Crystal & Space group & Functional & Remark & Net magnetic moment [μB/atom] \\
\hline
rubidium magnesium zinc arsenide (Rb$_3$Mg$_2$ZnAs$_3$) & Pmmn, orthorhombic & HSE06+D3 & - & 0.00 \\
CNV$_6$ & P312, trigonal & r2SCAN meta-GGA & - & 0.00 \\
Ge$_2$MnO$_6$ & P4$_2$/mnm, tetragonal & r2SCAN meta-GGA & - & 0.00 \\
magnesium manganese oxide (Mg$_4$MnO$_5$) & I4/m, tetragonal & r2SCAN+rVV10 & - & 0.00 \\
Li2Ni23O24 & P2/m & r2SCANh & the magnetic order is undecided & 0.04 \\
Ni2CuB2 & No. 164 & r2SCAN meta-GGA & - & 0.00 \\
RbSrRu4As4 & P4/mmm & r2SCAN meta-GGA & - & 0.00 \\
RbGdHfO4 & P-421m & r2SCAN meta-GGA & the magnetic order is undecided & 0.00 \\
H$_2$NaO$_4$P & P2$_1$/c, monoclinic & r2SCAN meta-GGA & - & 0.00 \\
Ga2MoO6 & P42/mnm & r2SCAN meta-GGA & - & 0.00 \\
Ir$_3$ZnGa$_2$ intermetallic & P$\bar{3}$m1, trigonal & r2SCAN meta-GGA & - & 0.00 \\
H$_2$MgO$_2$Ra$_2$ & I4/mmm, tetragonal & HSE06 hybrid DFT & - & 0.00 \\
barium bismuth selenide (Ba$_4$Bi$_2$Se) & I$\bar{4}$2d, tetragonal & r2SCAN+rVV10 & - & 0.00 \\
EuZn$_{7}$Ni$_{8}$C$_{32}$N$_{32}$ & No. 121 & HSEsol & the magnetic order is undecided & 0.09 \\
Al$_2$Be$_{15}$P$_{32}$Si$_{15}$ & P$\bar{4}$, tetragonal & LAK & - & 0.00 \\
ReOs$_3$Ir$_3$ intermetallic & Pbcm, orthorhombic & r2SCAN meta-GGA & - & 0.00 \\